{"formula": "Sb substituting for Si at the (111) twin boundary in MnP-type NiSi", "case": "one solute atom per 1.14 nm²", "xc": "DFT (r2SCAN)", "remark": "not checked against measurements", "segregation energy at the most stable site, relative to a substitutional site in bulk NiSi (negative = favorable segregation) [eV]": -0.52}